{"formula": "bare amorphous Al2O3", "case": "surface Al atom (bonded to 3 O, and to C of the adsorbate; 0.2 Å below the adsorbate-free surface's top heavy atom) beside reacted AlMe2Cl (split into C2H6Al (on Al and O) and Cl (on Al)), coverage 0.90 per nm²", "xc": "HSE06 ΔSCF on r²SCAN+rVV10 geometries", "remark": "its lab check passed, but had no case like this; one small patch, and a learned potential made the glass; its calibration, in a metal, may not carry over; other products may be lower", "Al 2p3/2 BE (vs. E_vac of the adsorbate-free surface, one-point calibration to experiment) [eV]": 80.30}
{"formula": "clean RuAl(110) surface", "case": "surface Al atom (bonded to 6 Ru and 3 Al, and to Ta of the adsorbate; 0.1 Å below the adsorbate-free surface's top heavy atom) beside reacted Ta(NMe2)5 (split into C8H24N4Ta (on Al and Ru), C2H5N (on Al and Ru) and H (on Ru)), coverage 1.00 per nm²", "xc": "PBEsol ΔSCF on r²SCAN+rVV10 geometries", "remark": "its lab check passed, but had no case like this; its calibration, in a metal, may not carry over; other products may be lower", "Fermi-referenced Al 2p3/2 XPS binding energy calibrated to a single measured peak [eV]": 71.81}
{"formula": "bare AlN(10-10)", "case": "surface Al atom (bonded to 3 N, and to N of the adsorbate; level with the adsorbate-free surface's top heavy atom; one of 2 alike) beside intact adsorbed SiMe2(NMe2)2, coverage 1.08 per nm²", "xc": "PBEsol ΔSCF on r²SCAN+rVV10 geometries", "remark": "its lab check passed, but had no case like this; its calibration, in a metal, may not carry over; at best metastable, as a reacted form is lower", "Al 2p3/2 BE (vs. E_vac of the adsorbate-free surface, one-point calibration to experiment) [eV]": 77.89}
{"formula": "clean NiAl(110) surface", "case": "surface Al atom (bonded to 6 Ni and 2 Al, and to N of the adsorbate; 0.4 Å above the adsorbate-free surface's top heavy atom; one of 2 alike) beside intact adsorbed Ti(NMe2)4, coverage 1.08 per nm²", "xc": "r²SCAN ΔSCF on r²SCAN+rVV10 geometries", "remark": "its lab check passed, but had no case like this; its calibration, in a metal, may not carry over", "Fermi-referenced Al 2p3/2 XPS binding energy calibrated to a single measured peak [eV]": 72.60}
{"formula": "(101) surface of α-cristobalite SiO2 with a single-silanol density of 4.9 nm⁻²", "case": "Al atom (bonded to 2 C and Cl, and to O of the surface) of intact adsorbed AlMe2Cl, coverage 0.61 per nm²", "xc": "PBEsol ΔSCF on r²SCAN+rVV10 geometries", "remark": "its lab check passed, but had no case like this; its calibration, in a metal, may not carry over", "Al 2p3/2 BE (vs. E_vac of the adsorbate-free surface, one-point calibration to experiment) [eV]": 79.12}